{"formula": "TaRuRhCu", "sg": "P4mm", "xc": "SCAN", "average DOS within approximately ±0.2 eV of the Fermi level [states/eV per atom]": 0.428, "average band velocity magnitude at E_F [10⁵ m/s]": 3.986}